First-principles data

At the r²SCAN level, Fe2Pt8Zn (C2/m) shows an absolute value of the spin moment μS at the Fe site (SOC included) of 3.42 μ_B and a total spin magnetic moment with spin-orbit coupling of 8.55 μB per formula unit.
According to r²SCAN, Mg2Rh3Sn2 (R3m, rhombohedral) has an electronic density of states at the Fermi level N(EF) of 0.54 per eV per atom.
At the r2SCAN+U shifted to the HSE06 gap level, Ba2AmWO6 (C2/m, monoclinic) shows a refractive index nb at 589 nm of 1.70, a n (λ = 589 nm, E at 6° to c) of 2.30 and a n (λ = 589 nm, E nearly ⊥ bc) of 2.35.
At the r²SCAN level, Y6Pd5Cu (Cmmm, orthorhombic) shows a shortest Y–Pd distance of 3.01 Å and a shortest Y–Cu distance of 3.02 Å.
According to r²SCAN, Cr3Rh2Ir3 (Immm, orthorhombic) has a density of states at the Fermi level with spin-orbit coupling of 0.73 per eV per atom and a cohesive energy Ec including the spin-orbit interaction of 5.22 eV atom⁻¹.
At the r²SCAN level, AgIn(SO4)2 (R-3, rhombohedral) shows a rate of change of the band gap with pressure of 25.1 meV/GPa, a calculated change in band gap per unit volumetric strain of -1.02 eV, a calculated rate of change of the minimum vertical gap with the natural logarithm of volume of -1.02 eV and a bulk modulus of 40.7 GPa.
According to r2SCAN+U, Ca2HfVO6 (C2/m, monoclinic) has a rigidity modulus of 91.5 GPa, a Young modulus of 235 GPa, a ν of 0.28, a D_calc of 5.69 g cm⁻³, a bulk modulus of 181 GPa and an A^U of 0.28.
According to r²SCAN, Ce3AlCrS7 (P63) has a Cr quadrupolar coupling magnitude of 2.09 MHz and a highest Cr NQR frequency of 1.05 MHz.
At the r²SCAN level, SrMgPt (P-62m, hexagonal) shows an average volume of strontium atoms by Bader partitioning of 19.1 Å³, an average volume of magnesium atoms by Bader partitioning of 9.1 Å³ and an average volume of platinum atoms by Bader partitioning of 43.7 Å³.
According to r²SCAN, Rh5B4 (P6_3/mmc, hexagonal) has a bare conduction-electron plasma energy Ep of 3.73 eV, a minimum principal-axis bare plasma energy ħω_p,min of 3.65 eV, a lowest bulk plasmon energy of 10.53 eV, an αs (opaque sample) of 49 %, a daylight transmission at 10 nm thickness of 29 % and a spectral width of the indefinite-permittivity range of 0.00 eV.
According to r²SCAN, Hf5NbIn2 (I4/mmm, tetragonal) has a free-carrier plasma frequency of 3.70 eV, a root mean square (RMS) electron velocity on the Fermi surface of 4.00 ×10⁵ m/s, a ρ0 × λ of 15.9 ×10⁻¹⁶ Ω m², a ħω_p,min of 3.46 eV, a plasma frequency along the direction where it is highest of 3.81 eV and a resistivity–mean free path product along the best axis of 14.3 ×10⁻¹⁶ Ω m².
According to r²SCAN, Mg2MnTiN4 (P2/m, monoclinic) has a magnetic moment per atom of 0.00 μB/atom.
According to HSE, CoGa2S4 (I-4, tetragonal) has a calculated bandgap energy of 3.10 eV.
At the r2SCAN+rVV10 level, KMgScTe3 (P2_1/m, monoclinic) shows a ΔEf of -1.29 eV atom⁻¹.
At the r²SCAN level, MnCu5Au4 (C2/m, monoclinic) shows a shortest Cu–Au distance of 2.61 Å, a dNN(Cu–Cu) of 2.66 Å and a shortest Mn–Cu distance of 2.71 Å.
According to r²SCAN, RhPtAuIn (Pmmm, orthorhombic) has an average volume of rhodium atoms by Bader partitioning of 16.0 Å³, an average volume of platinum atoms by Bader partitioning of 18.3 Å³, an average volume of gold atoms by Bader partitioning of 17.6 Å³ and an average volume of indium atoms by Bader partitioning of 13.7 Å³.